First-principles data

Calculations on LaIr3Al2 (space group P6/mmm) with DFT-r2SCAN yield a magnetization M of 0.00 μB per atom.